DFT results

crystal, space group, system, method, remark, result
SrHfO3, Pnma, at 600 K, DFT-r2SCAN, -, κ_lat (a axis) 2.5 W/m·K; κL along b 2.5 W/m·K; lattice part of the thermal conductivity along c 2.5 W/m·K
monoclinic BiMnSe3, "P21/m, No. 11", calculated at 300 K, r²SCAN+rVV10, "metallic, and in good metals electrons carry most of the heat; the lattice part leaves out scattering by electrons, so may be too high", grain-interior phonon thermal conductivity parallel to a at 100 nm grain size 0.47 W/m·K; intragrain lattice thermal conductivity along b for a grain size of 100 nm 0.89 W/m·K; c-axis lattice thermal conductivity of a single 100 nm grain 0.52 W/m·K
YCuHfS4, Imma, holes, HSE06+SOC, -, Seebeck coefficient at 900 K and a carrier concentration of 1e+18 cm⁻³ 621 uV/K; Seebeck coefficient at 900 K and a carrier concentration of 1e+19 cm⁻³ 454 uV/K; Seebeck coefficient at 900 K and a carrier concentration of 1e+20 cm⁻³ 270 uV/K; Seebeck coefficient at 900 K and a carrier concentration of 1e+21 cm⁻³ 129 uV/K
SiS2-type BeBr2, -, calculated at 300 K, r²SCAN+rVV10, -, grain-interior phonon thermal conductivity parallel to a at 100 nm grain size 0.57 W/m·K; intragrain lattice thermal conductivity along b for a grain size of 100 nm 0.49 W/m·K; c-axis lattice thermal conductivity of a single 100 nm grain 5.7 W/m·K
orthorhombic Cs2LiLa(BO3)2, "Pbcm, No. 57", -, DFT-r2SCAN, -, rms atomic displacement of cesium per Cartesian direction at 0 K 0.047 Å; rms atomic displacement of lithium per Cartesian direction at 0 K 0.080 Å; rms atomic displacement of lanthanum per Cartesian direction at 0 K 0.035 Å; rms atomic displacement of boron per Cartesian direction at 0 K 0.056 Å; rms atomic displacement of oxygen per Cartesian direction at 0 K 0.067 Å
tetragonal HfTaN, "P4/nmm, No. 129", -, DFT-r2SCAN, -, electron-phonon coupling strength 0.67; share of the total EPC constant due to the three lowest-frequency phonon branches 36 %; superconducting critical temperature Tc 4.4 K; anisotropic superconducting transition temperature 5.9 K; Tc (McMillan) 5.1 K; superconducting transition temperature from the Allen–Dynes formula 5.2 K
monoclinic GaWMoO6, "Pc, No. 7", -, r²SCAN+U and HSE06, -, elastic constant C44 120 GPa; elastic constant C55 119 GPa; elastic constant C66 203 GPa; elastic constant C15 -7.1 GPa; elastic constant C25 1.8 GPa; elastic constant C35 -3.8 GPa
hexagonal Rb2GeSi3O9, "P63/m, No. 176", calculated at 600 K, DFT-r2SCAN, -, grain-interior phonon thermal conductivity parallel to a at 100 nm grain size 1.8 W/m·K; intragrain lattice thermal conductivity along b for a grain size of 100 nm 1.8 W/m·K; c-axis lattice thermal conductivity of a single 100 nm grain 2.9 W/m·K
tetragonal SrSn3Te4, "P4/mmm, No. 123", -, r²SCAN+SOC, "The undoped crystal's own electrons and holes change the coefficient by 10 μV/K or more up to 10¹⁸ per cm³ at 600 K and up to 10¹⁹ at 900 K, and the second set's often at heavier doping and lower temperature too. Those values hang on the gap, and on giving electrons and holes the same relaxation time. r2SCAN usually makes a gap too narrow. HSE06 gives these bands a gap of 0.29 eV", intrinsic carrier concentration at 300 K 4.9e+16 per cm³; intrinsic carrier concentration at 600 K 1.2e+18 per cm³; intrinsic carrier concentration at 900 K 7.2e+18 per cm³
cubic CaGd2O4, "Fd-3m, No. 227", -, DFT-r2SCAN, -, rms atomic displacement of calcium per Cartesian direction at 0 K 0.047 Å; rms atomic displacement of gadolinium per Cartesian direction at 0 K 0.032 Å; rms atomic displacement of oxygen per Cartesian direction at 0 K 0.057 Å
tetragonal Cu2BeSiTe4, "I-42m, No. 121", -, r²SCAN+rVV10, -, gravimetric heat capacity at constant volume (298 K) 0.272 J/g·K
wurtz-stannite Li2CdSnS4, -, -, DFT-r2SCAN, -, phonon free energy Fph(50 K) 42 meV per atom; phonon free energy Fph(100 K) 38 meV per atom; phonon free energy Fph(200 K) 22 meV per atom; phonon free energy Fph(298 K) -3 meV per atom; phonon free energy Fph(600 K) -122 meV per atom; phonon free energy Fph(1000 K) -338 meV per atom
monoclinic Sn2TeSe3, "Pm, No. 6", -, r²SCAN+rVV10, "may be too low, without LO-TO splitting", highest lattice vibrational frequency 241 cm⁻¹
monoclinic Ga(SO4)F, "C2/c, No. 15", -, DFT-r2SCAN, -, volume 11.2 Å³ per atom
TlBiTe2, R-3m, -, r²SCAN+rVV10, -, computed lowest direct bandgap 0.55 eV; computed energy gap including spin-orbit interaction 0.00 eV
LaIn(AsO4)2, I-4, -, DFT-HSE06, -, optical dielectric constant 3.79; optical index n 1.95; optical anisotropy Δn 0.039; sub-gap reflectivity R 0.103; αe 16.8 Å³ per formula unit